clean (111) facet of Cu, reaction [C4H9S]* + RuCp2 → C5H5* + [C4H9S]Ru(C5H5) (RuCp2 = bis(cyclopentadienyl)ruthenium) at a full inhibitor layer of butanethiol (bound by BuSH → C4H9S* + ½ H2; 6.1 per nm²), surface cell area 1.48 nm² by rev-vdW-DF2//r²SCAN+rVV10 (remark: not checked against measurements; a surface atom is drawn up, over an unknown barrier; an inhibitor lifts off the surface, over an unknown barrier; from a constrained structure, not a true saddle; its electronic state is in doubt) -> transition-state energy (relative to the separated reactants) 4.89 eV, activation barrier (from the adsorbed state) 5.25 eV
organosilica glass (SiCOH) with equimolar CH3 and Si (model composition Si₂₂C₂₂O₃₃H₆₆), reaction Si-CH3 + HCl → Si-Cl + CH4 of one molecule with one Si-CH3 bond, attack on Si bonded to 3 O and 1 C, cleaving one 1.84 Å bond to C that carries 3 H and 1 Si, at 111°, 111° and 112° to that bond, site chosen for low TS energy by rev-vdW-DF2 on r²SCAN+rVV10 geometries (remark: barely checked against measurements; the glass is a bond-switching model; probably about 0.2 eV too low, to judge by coupled cluster on molecules) -> transition-state energy (relative to the free gas and the empty glass) 1.17 eV, activation barrier (from the molecule's lowest state beside the bond) 1.67 eV
amorphous phase of Al₂O₃, reaction Al-O + H2S → Al-SH + H-O of one molecule with one Al-O bond, mean of representative bonds, n = 2 by rev-vdW-DF2 on r²SCAN+rVV10 geometries (remark: barely checked against measurements; a learned potential made the glass; probably about 0.2 eV too low, to judge by coupled cluster on molecules; the search is unsure in glasses with a metal; many such bonds gave no path; the molecule may have easier ways to react; at some sites the attacked bond doesn't fully break; at some sites it includes a lasting rearrangement of the glass) -> transition-state energy (relative to the free gas and the empty glass) 4.39 eV
a-Ta₂O₅ slab with 4.7 surface OH per nm², reaction O-H* + MoOF4 → O-MoOF3* + HF, surface cell area 1.27 nm² by rev-vdW-DF2//r²SCAN+rVV10 (remark: r2SCAN+rVV10 missed its lab check on barriers; a lower path may exist; a proton moves first, over the path's highest saddle; one patch of a glass that a learned potential made; the slab has a lower form) -> transition-state energy (relative to the separated reactants, after a proton's move) -1.04 eV, transition-state energy of a proton's move on adsorption (relative to the separated reactants) -1.05 eV
clean (110) facet of W, reaction HfCl4 → HfCl3* + Cl* at a full inhibitor layer of hexanethiol (bound by HexSH → C6H13S* + ½ H2; 6.1 per nm²), surface cell area 1.48 nm² by optB88-vdW//r²SCAN+rVV10 (remark: not checked against measurements; a higher saddle may lie on the way; the inhibitors move aside, over an unknown barrier; the top may be a constrained point on the way into the layer) -> transition-state energy (relative to the separated reactants) 1.76 eV, shift of the transition-state energy by the inhibitor (inhibited less uninhibited surface, each at its best site) 4.20 eV
amorphous Si3N4 with 4.3 NH2 and 4.3 NH per nm², reaction N-H* + HfCl4 → N-HfCl3* + HCl at a full inhibitor layer of benzotriazole (bound by benzotriazole + NH2* → C6H4N3* + NH3; 3.4 per nm²), less one molecule per cell,, 1.16 nm² cell by ωB97M-V//r²SCAN+rVV10 (remark: not checked against measurements; from a constrained structure, not a true saddle; its edge-sharing tetrahedra may be unusually reactive; one patch of a glass that a learned potential made; the slab has a lower form) -> transition-state energy (relative to the separated reactants) -0.27 eV, activation barrier (from the adsorbed state) 1.31 eV, shift of the transition-state energy by the inhibitor (inhibited less uninhibited surface, each at its best site) 1.06 eV
a-TiO₂ slab with 4.1 surface OH per nm², reaction O-H* + Ru(tmm)(CO)3 → O-Ru(CO)3(tmm·H)* (Ru(tmm)(CO)3 = tricarbonyl(trimethylenemethane)ruthenium) at a full inhibitor layer of trimethoxy(propyl)silane (bound by Si(nPr)(OMe)3 + H* → SiC5H13O2* + CH4O; 2.0 per nm²), less one molecule per cell,, surface cell area 1.46 nm² by r²SCAN+rVV10 (remark: not checked against measurements; one patch of a glass that a learned potential made) -> transition-state energy (relative to the separated reactants) 0.41 eV, activation barrier (from the adsorbed state) 1.23 eV, shift of the transition-state energy by the inhibitor (inhibited less uninhibited surface, each at its best site) 0.13 eV, reaction energy (from the separated reactants to the adsorbed products) -0.75 eV
amorphous SiBCN with 8% H (modelled as Si28B24N54C8H10), reaction Si-C + H2 → Si-H + H-C of one molecule with one Si-C bond, at one 1.9 Å bond picked as typical, with the attacked Si bonded to 2 N and 2 C, and the leaving C to 2 B and 2 Si at angles of 95°, 115° and 130° to the bond by r²SCAN+rVV10 (remark: barely checked against measurements; the glass is a bond-switching model; other bonds change too; this glass's gap and easiest reactions may be those of defects; probably about 0.2 eV too low, to judge by coupled cluster on molecules) -> transition-state energy (relative to the free gas and the empty glass) 2.94 eV, activation barrier (from the molecule's lowest state beside the bond) 0.84 eV
SiOₓ glass (x = 1.75, simulated as Si₄₀O₇₀), reaction Si-O + HF → Si-F + H-O of one molecule with one Si-O bond, attack on Si bonded to 4 O, cleaving one 1.63 Å bond to O that bridges 2 Si at 139°, site chosen for low product energy by PBE0-D3(BJ) on r²SCAN+rVV10 geometries (remark: barely checked against measurements; the glass is a bond-switching model; probably about 0.2 eV too low, to judge by coupled cluster on molecules) -> transition-state energy (relative to the free gas and the empty glass) 0.90 eV, activation barrier (from the molecule's lowest state beside the bond) 1.29 eV
disordered RuO₂ layer on Ru(0001), with 3.8 OH per nm² (a model of ruthenium's native oxide), reaction HfCl4 → HfCl3* + Cl* at a full inhibitor layer of bis(dimethylamino)dimethylsilane (bound by SiMe2(NMe2)2 + H* → SiC4H12N* + C2H7N; 1.9 per nm²), less one molecule per cell,, surface cell area 1.57 nm² by optB88-vdW//r²SCAN+rVV10 (remark: not checked against measurements; its electronic state is in doubt; one patch of a glass that a learned potential made) -> transition-state energy (relative to the separated reactants) -1.95 eV, activation barrier (from the adsorbed state) 0.02 eV, shift of the transition-state energy by the inhibitor (inhibited less uninhibited surface, each at its best site) -0.09 eV, reaction energy (from the separated reactants to the adsorbed products) -2.88 eV
clean (0001) facet of Ru, reaction HfCp(OMe)3 → C8H13HfO3* + H* (by C-H scission; HfCp(OMe)3 = (cyclopentadienyl)trimethoxohafnium) at a full inhibitor layer of (dimethylamino)trimethylsilane (bound by SiMe3(NMe2) → SiC5H14N* + ½ H2; 1.9 per nm²), surface cell area 1.57 nm² by rev-vdW-DF2//r²SCAN+rVV10 (remark: not checked against measurements; the inhibitors move aside, over an unknown barrier) -> transition-state energy (relative to the separated reactants) 0.79 eV, activation barrier (from the adsorbed state) 1.00 eV, shift of the transition-state energy by the inhibitor (inhibited less uninhibited surface, each at its best site) 2.63 eV, reaction energy (from the separated reactants to the adsorbed products) -0.04 eV
bare TiN(100), reaction Hf(NMe2)4 → C8H23HfN4* + H* (by C-H scission, on the surface's metal atoms; Hf(NMe2)4 = tetrakis(dimethylamido)hafnium) at a full inhibitor layer of butanethiol (bound by BuSH → C4H9S* + ½ H2; 5.6 per nm²), 1.78 nm² cell by rev-vdW-DF2//r²SCAN+rVV10 (remark: not checked against measurements; from a constrained structure, not a true saddle; the inhibitors move aside, over an unknown barrier; the reference layer relaxed to a lower form) -> transition-state energy (relative to the separated reactants) 5.29 eV, shift of the transition-state energy by the inhibitor (inhibited less uninhibited surface, each at its best site) 6.80 eV